{"compound": "orthorhombic CrGe2Se2S", "space_group": "No. 71", "method": "DFT (r2SCAN)", "remark": "doubtful: the cell and its end members may not have kept one structure", "energy of mixing from CrGe2Se3 and CrGe2S3 in the Immm structure [meV/atom]": 12.25}